{"formula": "Cl substituting for Sc at the Σ5 (310)[001] symmetric tilt grain boundary in L1_2-Al₃Sc", "case": "substitutional at a Sc site 1.7 Å from the GB plane, one solute per 1.06 nm²", "xc": "r2SCAN", "remark": "not checked against measurements", "E_seg vs. substitutional solute in bulk Al₃Sc (E_seg < 0: segregation favored) [eV]": -1.31}
{"formula": "P substituting for Al at the coincidence interface of Al3Sc(111) with O-terminated α-quartz SiO2(0001)", "case": "substituting for Al 0.9 Å from the interface plane, one solute atom per 0.87 nm², matched at 3:4 surface cells, rotated by 30°, SiO2 strained by 1.7% and 1.7%", "xc": "r2SCAN", "remark": "not checked against measurements; an idealized interface, with no sites tried inside the SiO2; the partner has distorted; a lower structure may exist", "E_seg vs. substitutional solute in bulk Al₃Sc (E_seg < 0: segregation favored) [eV]": -1.14}
{"formula": "Cl substituting for Sc at the coincidence interface of Al3Sc(111) with Ti-terminated TiN(111)", "case": "one solute atom per 0.87 nm², matched at 1:4 surface cells, rotated by 0°, TiN strained by -3.4% and -3.4%", "xc": "PBEsol", "remark": "not checked against measurements; an idealized interface, with no sites tried inside the TiN", "energy change on moving the solute from a substitutional site in bulk Al₃Sc to the most stable segregation site [eV]": -1.89}
{"formula": "Al substituting for Sc at the coincidence interface of Al3Sc(111) with two sheets of graphene", "case": "one antisite atom per 0.87 nm², matched at 3:16 surface cells, rotated by 30°, graphene strained by 1.8% and 1.8%", "xc": "r2SCAN+rVV10", "remark": "not checked against measurements; an idealized interface, with no sites tried inside the graphene", "energy change on moving the solute from a substitutional site in bulk Al₃Sc to the most stable segregation site [eV]": -0.95}